Computed values

compound & symmetry & system & functional & remark & result \\
\hline
orthorhombic Zr2Ti2Ag & Cmme & (2+2) SL & HSEsol & - & calculated band gap 0.00 eV \\
trigonal SnTeSe & P3m1 & (1+1) SL & rev-vdW-DF2 & - & density 6.417 g/cm³; mean distance from Te to its 3 nearest neighbours 2.981 Å \\
cubic Pd6SnPb & Fm-3m & (1+1) SL & PET-MAD-S 1.6 (machine-learned potential) & - & shear modulus (Hill average) 49.40 GPa; Young's modulus (Hill average) 131.7 GPa; Poisson's ratio (Hill average) 0.333; longitudinal speed of sound in a polycrystal 4.037 km/s; transverse speed of sound in a polycrystal 2.020 km/s; elastic Debye temperature 264.8 K \\
SnSe2 & I-42d & - & PBEsol+D3(BJ) & - & hole mass (harmonic mean over directions) 0.482 m_e \\
monoclinic CsKCAs2 & Cm & (1+1) SL & HSE06 hybrid DFT & - & calculated band gap 1.98 eV \\
tetragonal CaCoSn & P4/nmm & - & MACE-MPA-0 (machine-learned potential) & - & bulk modulus 45 GPa \\
orthorhombic RhPt2AlGa & Cmmm & (2+2) SL & r2SCAN meta-GGA & - & density 13.40 g/cm³; mean distance to the nearest neighbour 2.556 Å; lattice constant a 2.931 Å; lattice constant b 16.81 Å; lattice constant c 11.86 Å; mean distance from Al to its 13 nearest neighbours 2.719 Å \\
rhombohedral ordered CuIn0.5Ga0.5O2 & R-3m & (1+1) SL & r2SCAN meta-GGA & doubtful & hole mass (harmonic mean over directions) 2.914 m_e \\